Q: What does PBE give for ordered Ga₀.₅Al₁.₅O₃ (space group Cm, no. 8) (+1.6% uniaxial strain along [001], other dimensions held)?
A: The electron effective mass m* is 0.35 m_0.

Task: estimate the MS2 result for Hf2SiN4 (space group Cc).
Answer: electron effective mass m* 1.28 m_0

Task: estimate the PBE result for AuCuCl2 (space group P3m1) (remark: doubtful: the gap is so narrow that the bands may be inverted).
Answer: electron effective mass m* 0.23 m_0

Task: estimate the PBEsol result for InGa₅N₆ (space group P31m, no. 157) (-2% biaxial strain in the (10-10) plane).
Answer: electron effective mass m* 0.15 m_0

Q: What does r²SCAN give for rock-salt GaN (-0.8% uniaxial strain along [111])?
A: The electron effective mass m* is 0.24 m_0.
Experiment gives unstrained GaN (P63mc) an electron mass of 0.2 m_e.

Task: estimate the PBE result for SnSi5C6 (space group P3m1) (-0.8% biaxial strain in the (0001) plane).
Answer: electron effective mass m* 0.47 m_0

Task: estimate the rev-vdW-DF2 result for ordered W₀.₂₅Mo₀.₇₅O₃ (space group Pm, no. 6) (+0.75% shear strain between [010] and [100]).
Answer: electron effective mass m* 0.89 m_0

Q: What does PBE give for Pb₂ZrSnO₆ (space group Pmm2, no. 25) (+1% biaxial strain in the (001) plane, other dimensions held)?
A: The electron effective mass m* is 0.46 m_0.

Q: What does GLLB-SC give for a two-dimensional crystal of ordered W₀.₅Mo₀.₅Se₂ (+0.5% biaxial strain in its plane)?
A: The electron effective mass m* is 0.43 m_0.

Q: What does PBEsol give for YScGa₄N₆ (space group Cm, no. 8) (+1.6% biaxial strain in the (100) plane, other dimensions held)?
A: The electron effective mass m* is 0.40 m_0.

Q: What does PBEsol+D3(BJ) give for Al4Te2SeS (space group P3m1)?
A: The electron effective mass m* is 0.43 m_0.

Task: estimate the r2SCAN+D3(BJ) result for ZnSnO₂ (space group P4mm, no. 99).
Answer: electron effective mass m* 0.51 m_0